DFT results

[r2SCAN] oxygen interstitial close to the amorphous Al2O3/amorphous SiO2 interface, charge-dependent bonding (+1: 1 Al + 1 O, -2: 3 Al), 0.1 Å within a-SiO2 from interface 2 (remark: one site in one model; a metastable level in HSE06; the same calculation in HSE06 missed its lab check): defect level (0/-1) above E_V of a-Al2O3 = 0.75 eV, defect level (-1/-2) above E_V of a-Al2O3 = 0.60 eV